First-principles data

Task: estimate the r2SCAN result for Si in solid solution in cubic HfN in Fm-3m (chemical potentials bounded by the elemental phases or spontaneous vacancy formation, competing compounds not considered) (remark: this method missed its lab check).
Answer: equilibrium activation energy Q for diffusion via Hf vacancies in the Hf-rich limit, measured from its lowest-energy site 6.50 eV, equilibrium activation energy Q for diffusion via N vacancies in the Hf-rich limit, measured from its lowest-energy site 3.29 eV, equilibrium activation energy Q for diffusion via Hf vacancies in the N-rich limit, measured from its lowest-energy site 3.84 eV and equilibrium activation energy Q for diffusion via N vacancies in the N-rich limit, measured from its lowest-energy site 4.17 eV